Calculated properties

- Ni5Al6O14 in P-1, No. 2: r2SCAN meta-GGA net magnetization 0.0 μ_B/atom
- CdZnTe2 in I-42d: HSE06+D3 low-frequency dielectric constant 10
- BiRuO4 in P2_1/c, No. 14: r2SCAN+U calculated Eg^dir 0.92 eV
- NiPdO3 in R3c: r2SCAN+U maximum on-site magnetic moment 1.64 μB, spontaneous magnetization 0.00 T, energy of the lowest non-ferromagnetic order relative to the ferromagnetic state -32 meV per magnetic atom